First-principles data

## InN
PW91 results
lowest optical phonon at the zone centre (negative if imaginary): 83.46 cm⁻¹

## La₂YAlO₆ (space group R-3, no. 148)
SevenNet-0+D3(BJ) (machine-learned potential) results
lowest optical phonon at the zone centre (negative if imaginary): 86.61 cm⁻¹

## fluorite-type LuH₂ (space group Fm-3m, no. 225), -3% biaxial strain in the (001) plane
PET-OMat-S (machine-learned potential) results
lowest optical phonon at the zone centre (negative if imaginary): 1022 cm⁻¹

## MgCdS₂ (space group P3m1, no. 156), -3% uniaxial strain along [11-20]
PBEsol results
lowest optical phonon at the zone centre (negative if imaginary): 56.42 cm⁻¹
mean electronic relative permittivity: 5.037
long-wavelength refractive index (mean over directions): 2.244